DFT results

| formula | symmetry | theory | constant-volume specific heat capacity at 298 K [J/g·K] |
|---|---|---|---|
| Ag2Ga2GeO6 | C2/m | DFT (r2SCAN) | 0.399 |
| FeNbO3F | P21/m | r²SCAN+U | 0.545 |
| CsRbAuSb | P21/m | r²SCAN+rVV10 | 0.183 |
| As2Ba2OSr2 | I4/mmm | r²SCAN+rVV10 | 0.271 |
| Cl4Hf | P2/c | r²SCAN+rVV10 | 0.360 |
| Ag2O8Sr5 | I4/mmm | DFT (r2SCAN) | 0.407 |
| O5Pb3Ti | P2_1 | DFT (r2SCAN) | 0.250 |
| Ca3S7Sn2 | P6_3 | r²SCAN+rVV10 | 0.470 |
| F6GeZr | P2/c | r²SCAN+rVV10 | 0.609 |
| Cd4MgO5 | I-4 | DFT (r2SCAN) | 0.372 |
| Ba2CaCr2O6 | I4/mmm | r²SCAN+U | 0.440 |
| Mg2GeI6 | P-31m | r²SCAN+rVV10 | 0.247 |
| SrCo2(PO4)2 | P-1 | r²SCAN+U | 0.560 |
| CaAg2F6 | P-1 | r²SCAN+rVV10 | 0.537 |
| Zn2AlAsO6 | C2/c | DFT (r2SCAN) | 0.537 |
| CaF4V | I4_1md | r²SCAN+U | 0.768 |
| rhombohedral FLaO | - | DFT (r2SCAN) | 0.374 |
| SrGe(BO3)2 | R-3 | DFT (r2SCAN) | 0.556 |
| GaPSeS3 | P1 | DFT (r2SCAN) | 0.469 |
| GaMgO4Rh | P4_122 | DFT (r2SCAN) | 0.488 |
| Se3TeZn4 | P-43m | r²SCAN+rVV10 | 0.303 |
| BaMg2Bi2 | P-3m1 | r²SCAN+rVV10 | 0.199 |
| CaF8In2 | C2/m | DFT (r2SCAN) | 0.557 |
| Ag3S2SbSe2 | C2 | r²SCAN+rVV10 | 0.284 |
| Mg4TeSe2S | P-4m2 | r²SCAN+rVV10 | 0.439 |
| H8K5Rb3 | R-3m | DFT (r2SCAN) | 0.662 |
| halite (ClNa) | - | DFT (r2SCAN) | 0.815 |
| FeLiMnO4 | Imma | r²SCAN+U | 0.696 |
| CoN6O12Tl3 | Fm-3 | r²SCAN+U | 0.393 |
| Nb2O6Ra | P2_1/c | DFT (r2SCAN) | 0.342 |
| YCrO4 | I41/a | r²SCAN+U | 0.543 |
| CFN2Y | Cmcm | DFT (r2SCAN) | 0.590 |